Computed values

According to CCSD(T)//ωB97X-D3(BJ), the gas-phase dipolar dissociation e⁻ + Mo(N2) → N2⁺ + Mo⁻ + e⁻ (remark: not checked against measurements) has a thermochemical threshold energy at 0 K of 14.84 eV.
According to DFT (r2SCAN), NiAl in Pm-3m (under a constant hydrostatic pressure of 8 GPa, in tension along [100], other stresses relaxed, stress and strain counted from the hydrostatic state) (remark: not checked against measurements; approximate; only a few wavevectors were tested) has a true stress at the first instability (an elastic one) of 34.4 GPa and an engineering tensile strain at the first instability of 37.5 %.
At the r2SCAN+rVV10 level, tetragonal P42/nmc Hf0.5Zr0.5O2 with Gd substituting 6.25% of the cation sites and charge-compensating vacancies on 1.56% of the O sites (clamped to the polar phase's (111) plane at -2% biaxial strain, in its own lowest orientation, one quasi-random Hf15Zr15Gd2O63 cell) (remark: the tetragonal cell is distorted, and is tetragonal only on average) shows an effective coordination number of Gd of 7.8, a mean bond length of Gd of 2.346 Å, an effective coordination number of Hf of 6.4, a mean bond length of Hf of 2.117 Å, an effective coordination number of Zr of 6.6 and a mean bond length of Zr of 2.149 Å.
According to r2SCAN+rVV10, the band of the O-H stretch of OH bonded to Ga and In (2 modes per cell) on OH-terminated amorphous InGaZnO4 (6.9 OH nm⁻²) (1.2 nm² cell) (remark: not checked against measurements; one small patch, and a learned potential made the glass) has an infrared intensity (per cell, field normal to the surface) of 41 km/mol.